First-principles data

| Formula | Space group | System | Functional | Result |
|---|---|---|---|---|
| TiHfO₄ | I4₁md, tetragonal | - | DFT (LDA) | volume 11.1 Å³ per atom |
| KFrCl₂ | R3̄m, rhombohedral | (112̄0) face, 9.3 Å thick film | DFT-r2SCAN | ionization energy 5.83 eV |